First-principles data

1. P_Si–H complex near the Si(001)/HfSiO₄ interface, in the silicon, 3.2 Å away from interface 1 with HfSiO₄, top (001) face: HISS (remark: one site in one model; one charge is only metastable; its depth differs with its charge; the same calculation in HSE06 missed its lab check) +2/+1 CTL with respect to the VBM of Si 1.44 eV
2. La replacing Si near the interface of Si₄O₅N₂ on Si(001), d = 1.5 Å from interface 2 into a-Si₄O₅N₂, first shell 1 N / 3 O: hybrid DFT (HSE06) (remark: one site in one model; one charge is only metastable; this method missed its lab check) +1/0 CTL with respect to the VBM of Si -0.28 eV, thermodynamic transition level (+1/0), energy below the conduction band minimum of Si 1.41 eV, thermodynamic transition level ε(+1/0) relative to the valence band maximum of amorphous Si₄O₅N₂ 1.98 eV, Ec − E(+1/0), amorphous Si₄O₅N₂ 4.02 eV
3. O vacancy with added 2 H near the interface of SiO2 on Si(001) (model 3), at a depth of 0.3 Å in the Si from interface 1: HISS (remark: one site in one model; a metastable level in HSE06; the same calculation in HSE06 missed its lab check) +2/+1 CTL with respect to the VBM of Si 0.30 eV